When Al₃Fe₄B₂ [P4/mmm, tetragonal] is calculated with r2SCAN meta-GGA, the density of states within about 0.4 eV of the Fermi level is 0.417 states/eV per atom.